Crystal, Space group, Method, Density of states at the Fermi level [per eV per atom]
EuKS2, No. 166, r2SCAN+rVV10, 0.66
MoCr, Pm-3m, r²SCAN, 0.51
CaBe2Ge2-type As2CeNi2, -, r²SCAN, 0.63
MnRh3Y2, No. 166, r²SCAN, 0.52
zirconium tritelluride (ZrTe3), No. 11, r2SCAN+rVV10, 0.30
MgPt6Y, No. 123, r²SCAN, 0.85
GaMg2Rh3, No. 164, r²SCAN, 0.35
Au3Cu6Ga, No. 11, r²SCAN, 0.28
ScZrAg6, C2/m, r²SCAN, 0.47
Ir2La3Sn4, No. 12, r²SCAN, 0.52
Ca3Ir4Sn4, No. 217, r²SCAN, 0.67
Mg2FeNi5B2, P4/mbm, r²SCAN, 0.48
Gd2Re3Si5, No. 128, r²SCAN, 0.38
CuRhSb6, No. 12, r2SCAN+rVV10, 0.41
CuLa3Pt8, No. 160, r²SCAN, 0.56
Al8Cr4Gd, No. 139, r²SCAN, 0.27